Computed values

According to r²SCAN-L, PtNb2Se6 (space group #12) has a density of states within about 0.2 eV of the Fermi energy of 0.184 states/eV per atom.

At the DFT (PBEsol) level, NiPdSi (space group #129) shows a density of states within about 0.2 eV of the Fermi energy of 0.432 states/eV per atom.